Computed values

substitutional defect As_Mo in an unsupported 2H-MoS2 sheet one monolayer thick by r2SCAN+rVV10 (remark: a lower bound, as the guest's own compounds aren't counted; not checked against measurements) → ΔHf(q = 0), Mo-rich, As referenced to its elemental solid 5.79 eV, ΔHf(q = 0), S-rich, As referenced to its elemental solid 3.02 eV